DFT results

monolayer of BN atop a polar Al2Se3 monolayer isostructural with α-In2Se3, √7×√7 on √3×√3 cells, rotated by 11°, the polar layer strained to fit, as the polar layer's dipole switches from away from BN to toward it by optB86b-vdW (remark: not checked against measurements) → change in energy 0.28 meV/Å², change in the electrostatic potential step (vacuum above minus below) 3.377 V, change in the valence band offset (BN's edge minus the polar layer's) -1.683 eV, change in the mean electrostatic potential at BN's atoms relative to the polar layer's 1.673 V
monolayer InSe supported on a monolayer of polar α-phase In2Se3, 1×1 overlayer on a 1×1 polar layer strained to match it, going from the state polarized away from InSe to the state polarized toward it by rev-vdW-DF2 (remark: not checked against measurements) → change in energy 1.08 meV/Å², change in the electrostatic potential step (vacuum above minus below) 2.176 V, change in the mean electrostatic potential at InSe's atoms relative to the polar layer's 1.032 V
monolayer GaSe-type AlS on a polar monolayer of CuInP2S6, √3×√3 on 1×1 cells, rotated by 30°, the polar layer strained to fit, as the polar layer's dipole switches from away from GaSe-type AlS to toward it by rev-vdW-DF2 (remark: not checked against measurements) → change in energy -1.38 meV/Å², change in the electrostatic potential step (vacuum above minus below) 0.902 V, change in the conduction band offset (GaSe-type AlS's edge minus the polar layer's) -0.576 eV, change in the mean electrostatic potential at GaSe-type AlS's atoms relative to the polar layer's 0.490 V
bilayer heterojunction with a PtSe2 top layer and a polar CuInP2Se6 bottom layer, √3×√3 on 1×1 cells, rotated by 30°, the polar layer strained to fit, as the polar layer's dipole switches from away from PtSe2 to toward it by optB86b-vdW (remark: not checked against measurements) → change in energy -0.63 meV/Å², change in the electrostatic potential step (vacuum above minus below) 0.551 V, change in the valence band offset (PtSe2's edge minus the polar layer's) -0.283 eV, change in the mean electrostatic potential at PtSe2's atoms relative to the polar layer's 0.235 V